crystal  space group  system  method  result
BaCaGeS4  P21/m  uniaxial [100] strain of -2%  r²SCAN  me* 0.87 mₑ
C6H17PN2O5  P-1  -  PBEsol+D3(BJ)  me* 0.83 mₑ
Cd2CuGaS4  I-42m  uniaxial [001] strain of -0.5%  PBEsol0  calculated bandgap 2.48 eV
CrRh3  Pm-3m  +1% (001) biaxial strain  PBEsol  average volume per atom 13.2 A^3/atom
AgGdSe2  I41md  -  HSE06  net spin moment 1.75 μB/atom
Fe4O13Sb5  P-1  cell parameters taken from Fe4As5O13  HSE06  maximum atom-resolved spin moment 4.168 μB
PbZn6Te7  R3m  -  PBEsol  crystal density 5.918 g cm⁻³; mean nearest-neighbor separation 2.659 angstrom; lattice parameter a 4.312 angstrom; lattice parameter c 78.01 angstrom; mean Zn-site bond distance (CN = 4) 2.635 angstrom
Al3B2N4P  I-4m2  -  PET-OMAD-S (machine-learned potential)  VRH shear modulus G 129.4 GPa; Hill-averaged Young's modulus 319.1 GPa; single-crystal elastic constant C11 397.0 GPa; single-crystal elastic constant C12 37.60 GPa; single-crystal elastic constant C13 144.2 GPa; single-crystal elastic constant C33 349.9 GPa
AgAs2Rb5  R-3m  -  r²SCAN  incompressibility 18 GPa
CoCu3  Cmcm  spins up-up-down-down  LDA  density of states within about 0.4 eV of the Fermi energy 0.943 states/eV per atom; maximum atom-resolved spin moment 1.094 μB; E − E(parallel-spin start) 106.8 meV per Co atom
ordered Sn0.2Si0.8C  P3m1  -  evGW@r²SCAN  calculated bandgap 1.63 eV
GaInSSe  -  2D slab, -0.75% in-plane biaxial strain  WC  conduction band minimum below the vacuum level 3.60 eV